Computed values

DFT-r2SCAN predicts that Pd5B2 (C2/c) has a density of 10.58 g/cm³, an energy above competing phases of 8 meV/atom, a cohesive energy of 4.96 eV/atom and a states at Fermi level of 0.31 per eV per atom. In the lab, it shows a density of 10.684 g/cm³ (X-ray).